Simulation summary

freestanding (110)-oriented tetragonal ZrO$_{2}$ (P42/nmc) thin film with a thickness of 6 cation layers, indexed on a 3.6 × 3.6 × 5.2 Å cell, with 1 H2O taken up on each face per 26 Å² cell; HSE06 on r2SCAN+rVV10 geometries (remark: the same calculation in r2SCAN+rVV10 missed its lab check; the bare film is only metastable; it may have no barrier to the lower form; only metastable); ΔE per adsorbed H$_{2}$O with respect to the clean film (negative when adsorption is favored): -1.658 eV
freestanding (100)-oriented antipolar Pbca HfO$_{2}$ thin film with a thickness of 6 cation layers, indexed on a 10.0 × 5.2 × 5.0 Å cell, with 1 × (O replaced by 2 F) on each face per 26 Å² cell; r2SCAN on r2SCAN+rVV10 geometries (remark: not checked against measurements; the bare film is only metastable); substitution energy per O replaced with 2 F, relative to the clean slab, with HF as reactant and H$_{2}$O as by-product (negative if exothermic): -2.717 eV
freestanding (010)-oriented antipolar Pbca Hf$_{0.5}$Zr$_{0.5}$O$_{2}$ thin film with a thickness of 6 cation layers, indexed on a 10.0 × 5.2 × 5.1 Å cell, Hf and Zr in alternate planes, with 2 H2O taken up on each face per 51 Å² cell; r2SCAN on r2SCAN+rVV10 geometries (remark: the same calculation in r2SCAN+rVV10 missed its lab check; the bare film is only metastable); ΔE per adsorbed H$_{2}$O with respect to the clean film (negative when adsorption is favored): -2.227 eV
a free-standing (0001) film of 6 cation layers cut from wurtzite (P63mc) AlN, 2×2 cell, with 3 × (OH⁻ added on the positive face and H⁺ added on the negative face) per 33 Å² cell; PBEsol on r2SCAN+rVV10 geometries (remark: not checked against measurements; the bare film is only metastable); ΔE per surface charge pair added by H$_{2}$O uptake, vs. the bare slab (negative if favorable): -5.161 eV